Simulation summary

Within DFT-LDA, MgZrIrAl in F-43m, No. 216 is found to have an average electron effective mass of 1.16 mₑ.